TiSi2-type TiGe2
functional: PBEsol
formation energy from the elements: -0.52 eV/atom

Ta3Sr2KO9 (No. 194)
functional: r2SCAN
mass density: 7.43 g/cm3
formation energy with respect to competing phases: 94 meV atom⁻¹
crystal binding energy relative to isolated atoms: 6.59 eV/atom